Simulation summary

Formula & Symmetry & Functional & Remark & Mixing energy relative to ZnS and ZnTe in the F-43m structure [meV atom⁻¹] \\
\hline
Zn4Te3S & P-43m & r2SCAN+rVV10 & - & 45.72 \\
Zn2TeS & P-4m2 & WC & doubtful: it includes the strain energy of another functional's geometry & 63.09 \\